DFT results

an O vacancy near the interface of amorphous HfO2 on amorphous SiO2, 1.2 Å into the amorphous HfO2 from interface 1, total charge +2, reaction: H in the O vacancy + H on a nearby anion → the vacancy + H2; HSE06 + transition-state theory with a kT/h prefactor (remark: one path at one site in one model; an end point may not be fully relaxed; may include a change elsewhere in the stack; the reactants have a lower arrangement; not checked against measurements); log₁₀ of the forward reaction rate (s⁻¹) including zero-point energy at 125 °C 5.4; log₁₀ of the forward reaction rate (s⁻¹) including zero-point energy at 400 °C 8.7